First-principles data

Within DFT (r2SCAN), CuGe2O5 (space group P2_1/m) is found to have an enthalpy of formation of -1.53 eV atom⁻¹. Sr4NiO5 (space group P4/m) was studied in r2SCAN+U, where its enthalpy of formation equals -2.64 eV atom⁻¹. GeSe3S (space group P1) was studied in r2SCAN+rVV10, where its enthalpy of formation equals -0.15 eV atom⁻¹. Ag2SnTe3 (space group Fddd) was studied in r2SCAN+rVV10, where its enthalpy of formation equals -0.13 eV atom⁻¹. SrCuMn2O5 (space group P2/c) was studied in r2SCAN+U, where its enthalpy of formation equals -2.04 eV atom⁻¹. BF3 (space group P63/m) was studied in r2SCAN+rVV10, where its enthalpy of formation equals -3.01 eV atom⁻¹. hydrophilite (calcium chloride) was studied in DFT (r2SCAN), where its enthalpy of formation equals -2.74 eV atom⁻¹. When it is measured, the formation enthalpy is -795 kJ/mol, or -2.747 eV/atom (298.15 K). Within DFT (r2SCAN), Al2HfN3 (space group R-3m) is found to have an enthalpy of formation of -1.11 eV atom⁻¹.